Calculated properties

According to PBEsol ΔSCF on r2SCAN+rVV10 geometries, a surface Hf atom (bonded to 6 O, and to O of the adsorbate; 1.8 Å below the adsorbate-free surface's top heavy atom) beside intact adsorbed tBuOH on monoclinic HfO2(-111) hydroxylated to 2.3 bridged and 2.3 terminal OH groups/nm² (adsorption density 0.76 nm⁻²) (remark: its lab check passed, but had no case like this; its calibration, in a metal, may not carry over; less sure for a transition metal in a compound) has a Hf 4f7/2 binding energy (referenced to the vacuum level of the adsorbate-free surface, calibrated to one measured line) of 21.20 eV.